Computed values

| crystal | symmetry | system | functional | remark | result |
|---|---|---|---|---|---|
| tetragonal Mg3 O5 Zn2 | I4/mmm | (110) surface plane, slab thickness = 4.2 Å | rigid-ion Morse (force field) | - | surface energy γ 1.05 J m-2 |
| trigonal As1 Ga1 In1 N1 | P3m1 | (11-20) surface plane, slab thickness = 7.6 Å | DFT-LDA | - | electron affinity (EA) 4.88 eV |
| orthorhombic N4 Nb1 Ta3 | Cmm2 | - | DFT (PBE) | - | B_0 331 GPa |
| tetragonal C2 Ta1 V1 | P4/mmm | (110) surface plane, slab thickness = 6.5 Å | DFT (PBE) | - | surface energy γ 1.42 J m-2 |
| Co1 Fe1 | - | slab model of the (010) surface, approximately 8 Å thick, {110} in cubic notation, with ruthenium replacing the outermost iron | DFT (PBEsol) | - | work function Φ 5.18 eV |
| trigonal Hf1 N3 Zr2 | P-3m1 | (10-10) surface plane, slab thickness = 11.1 Å | DFT-LDA | - | density of states N(E) averaged over approximately E_F ± 0.2 eV 0.368 states/eV per atom |
| Ge1 O4 Sn1 | - | slab model of the (001) surface, ~8 Å thick ({101} of the parent tetragonal lattice) | LAK | - | calculated smallest direct gap 1.601 eV |
| orthorhombic Si3 Sn1 | Fmm2 | (010) surface plane, H-terminated 19.3 Å slab | HSE06@PBE | - | calculated VBM–CBM gap 0.91 eV |
| orthorhombic Mo1 Se1 Te1 | Pmma | point defect Bi_Mo (next to 2 Se and 4 Te), 1 out of 8 | PBE+D3(BJ) | doubtful: the moment doesn't fit the electron count, so bands are partly filled on this k-mesh | total spin moment per cell 0.552 μ_B; largest local magnetic moment (spin contribution) 0.051 μ_B |
| rhombohedral C2 Sc1 V1 | R-3m | (11-20) surface plane, slab thickness = 4.6 Å | DFT (PBE) | - | calculated VBM–CBM gap 0.00 eV |
| trigonal Cr1 Ge1 Te2 | P-3m1 | (10-10) surface plane, slab thickness = 3.6 Å | DFT-LDA | - | total magnetic moment per atom 0.99 μB/atom |
| trigonal S1 Se2 Sn3 | P-3m1 | (10-10) surface plane, slab thickness = 3.6 Å | DFT-LDA | - | work function Φ 4.61 eV |
| GaY2N3 | P3m1 | S substituting for N (next to 4 Y), 1 in 12 | DFT (PBEsol) | - | calculated max. energy gap near E_F 0.466 eV; calculated energy separation between the highest filled and lowest empty states 0.000 eV |
| Bi2SSe2 | R-3m | - | HSE06@PBE | - | calculated smallest direct gap 0.498 eV |
| monoclinic Ge1 Se2 Sn1 | P21/m | atomically thin sheet, 2 layers thick | DFT (PBEsol) | - | electron affinity (EA) 4.13 eV |
| trigonal As1 Ga1 In1 Sb1 | P3m1 | point defect Sn_Sb, 1 out of 9 | DFT (PBE) | - | cell length a 4.360 Å; unit cell dimension c 7.227 Å; average nearest-neighbor distance at the 4-coordinate dopant site 2.702 Å; volumetric strain based on volume per atom -0.022 % |